Simulation summary

La4PdO7 in C2/m, no. 12 by r2SCAN meta-GGA -> computed direct band gap 1.17 eV
Mg2Zn3Ga3 in Pmmm, no. 47 by r2SCAN meta-GGA -> electronic density of states at the Fermi level N(E_F) 0.29 per eV per atom